DFT results

Compound  Symmetry  Functional  Bulk modulus K [GPa]
In<sub>2</sub>GaPAs<sub>2</sub>  P3m1  PET-OMAD-S (machine-learned potential)  60